DFT results

r²SCAN+rVV10 gives Ba2ZnBi2(011) [Ibam] covered by DyH2(110) [Fm-3m] (remark: this method failed a lab check: work of separation) a work of separation W_sep of 0.996 J m⁻².
r²SCAN+rVV10 gives MgB7(011) [Imma] covered by GeO2(10-10) [P3_121] a work of separation W_sep of 2.85 J m⁻², a shortest film–substrate distance of 1.46 Å and an interfacial dipole of -0.0677 eV.